[HSE06 on r²SCAN+rVV10 geometries] anatase TiO₂ (112) (bulk I41/amd, free-standing slab, 6 cation layers), exchange of one O for 2 Cl on both faces, 1 per face per 29 Å² cell (remark: not checked against measurements; these methods wrongly put other TiO2 phases below rutile): energy relative to the bulk rutile (P42/mnm) phase and free HCl and H2O at 0 K = 72.2 meV per cation, energy of the crystal that it was cut from relative to the bulk rutile (P42/mnm) phase = -91.7 meV per cation